An O atom (neighbours Ga at 1.88 Å (which has 3 O), Ga at 1.89 Å (4 O), In at 2.16 Å (5 O); 2.55 Å from the defect) at interstitial H (charge -1; as H on metal; nearest metals Ga at 1.6 Å, In at 2.1 Å, Zn at 2.6 Å, Zn at 3.2 Å and Zn at 3.3 Å) in amorphous InGaZnO4 quenched at 3 K/ps was studied in r²SCAN (remark: such values missed their lab check; a learned potential made the glass; usually not the lowest form at this charge; includes a lasting rearrangement of the glass), where its ¹⁷O quadrupole coupling C_Q (eQV_zz/h) equals 5.17 MHz and its EFG asymmetry parameter η equals 0.58.